DFT results

BaZnBi2 [I4/mmm] was studied in r2SCAN+rVV10, from the optical spectrum, where its intraband plasma frequency equals 3.68 eV.
Within HSE06, monazite-type strontium selenate is found to have a calculated direct band gap of 5.99 eV.
Within r2SCAN+U+rVV10, NaMn3Br8 [C2/m] is found to have an E_form of -1.20 eV atom⁻¹.
Zn5In2S8 [P2] (temperature: 300) was studied in Boltzmann equation in r2SCAN, where its average κL (r2SCAN, 300 K) equals 8.78 W m-1 K-1, its lattice thermal conductivity along the least conductive direction at 300 K (BTE, r2SCAN) equals 7.51 W m-1 K-1, its ratio of maximum to minimum directional lattice thermal conductivity at 300 K from the Boltzmann transport equation with the r2SCAN functional equals 1.29, its average phonon broadening relative to mode frequency at 300 K from the BTE with the r2SCAN functional equals 1.54 % and its Wigner coherence term as a fraction of the total lattice thermal conductivity at 300 K (r2SCAN, Boltzmann transport) equals 1.46 %.